ordered In0.25Ga0.75As0.25Sb0.75 in Cm, at 6 GPa
functional: PET-MAD-S 1.6 (machine-learned potential)
remark: without LO-TO splitting
top zone-centre optical mode: 200 cm-1

8H-SiC, at 2.5 GPa
functional: HSE06+BSE
BSE refractive index at 589 nm: 2.717
experiment: SiC (4H, P63mc) at ambient pressure: refractive index 2.698 (at 498 nm)

ScInAlN3 in P3m1, at 8 GPa
functional: MS-B86bl
V/N: 10.6 Å³ per atom

MnAu2GeS4 in I-4, on the lattice of Ag2MnGeS4
functional: r²SCAN+rVV10
maximum local spin moment: 4.291 μ_B